monoclinic CsAgF₅ [#12]; DFT (PBEsol); formation enthalpy: -1.55 eV/atom
monoclinic Sr₂MgAl₃ [#8]; r2SCAN meta-GGA; formation enthalpy: -0.23 eV/atom
monoclinic Rb₃Bi₃Te₂SSe₃ [#8]; DFT (PBEsol); formation enthalpy: -0.71 eV/atom
tetragonal ordered Mg₀.₅Zn₀.₂₅Hg₀.₂₅S [#111]; DFT (PBEsol); formation enthalpy: -0.96 eV/atom
tetragonal Sr₄MgO₅ [#139]; MACE-MPA-0 (machine-learned potential); formation enthalpy: -2.72 eV/atom
monoclinic ZrTiC [#12]; HSE06 hybrid DFT; formation enthalpy: -0.74 eV/atom
InGaO3 [Pcca]; MACE-MPA-0+D3(BJ) (machine-learned potential); formation enthalpy: -1.85 eV/atom
tetragonal MoPt₃ [#123]; DFT-LDA; formation enthalpy: -0.30 eV/atom
orthorhombic Ge₃Si₂C₃ [#42]; DFT-LDA (remark: doubtful: it includes the strain energy of another functional's geometry); formation enthalpy: 0.33 eV/atom
rhombohedral MgZr₂N [#166]; HSE06 hybrid DFT (remark: doubtful: it includes the strain energy of another functional's geometry); formation enthalpy: -0.95 eV/atom
tetragonal K₃O₄F [#139]; DFT (PBEsol); formation enthalpy: -1.28 eV/atom
hexagonal Hf₂CP [#194]; DFT-LDA; formation enthalpy: -1.20 eV/atom
Nb2V3Fe [R-3m]; HSE06 hybrid DFT; formation enthalpy: 0.04 eV/atom
tetragonal Au₂CdI₄ [#121]; r2SCAN+rVV10; formation enthalpy: -0.43 eV/atom
MgCdHgTe3 [Cm]; PET-OMAD-S (machine-learned potential); formation enthalpy: -0.44 eV/atom
triclinic Ba₂Ca₂GaSn [#2]; r2SCAN-L (remark: doubtful: it includes the strain energy of another functional's geometry); formation enthalpy: -0.40 eV/atom
monoclinic ordered K₀.₅Na₂.₅H₂F [#8]; r2SCAN+D3(BJ) (remark: doubtful: it includes the strain energy of another functional's geometry); formation enthalpy: -1.18 eV/atom
hexagonal Zr₂InN [#194]; OFR2; formation enthalpy: -1.25 eV/atom
orthorhombic ordered Ta₀.₇₅Nb₀.₂₅ [#63]; r2SCAN meta-GGA; formation enthalpy: 0.00 eV/atom
InGa3N4 [R3m]; HSE06 hybrid DFT; formation enthalpy: -0.33 eV/atom
Rb2AuCuSe2 [C2/m]; PET-OMAD-S (machine-learned potential); formation enthalpy: -0.67 eV/atom
tetragonal ordered AlP₀.₅As₀.₂₅Sb₀.₂₅ [#121]; DFT (PBEsol); formation enthalpy: -0.39 eV/atom
monoclinic Lu₂Ti₂O₇ [#12]; SevenNet-0+D3(BJ) (machine-learned potential); formation enthalpy: -3.45 eV/atom
RbBa2SbO [P4/mmm]; r2SCAN meta-GGA; formation enthalpy: -1.67 eV/atom
tetragonal HfZrN₂O [#107]; SCAN+rVV10; formation enthalpy: -2.48 eV/atom
hexagonal Ti₄C₂GeCd [#187]; BEEF-vdW; formation enthalpy: -0.68 eV/atom
KSrSb [P63/mmc]; mBEEF; formation enthalpy: -0.87 eV/atom
V2Zn2C [R-3m]; r2SCAN meta-GGA; formation enthalpy: -0.31 eV/atom
cubic Pt₇Cu [#225]; r2SCAN meta-GGA; formation enthalpy: -0.09 eV/atom
rhombohedral CsK₃BeBi₂ [#160]; r2SCAN meta-GGA; formation enthalpy: -0.40 eV/atom
orthorhombic Sr₂Zn₃Ge [#25]; HSE06 hybrid DFT; formation enthalpy: -0.35 eV/atom
rhombohedral Na₄SrAs₂ [#166]; HSE06 hybrid DFT (remark: doubtful: it includes the strain energy of another functional's geometry); formation enthalpy: -0.66 eV/atom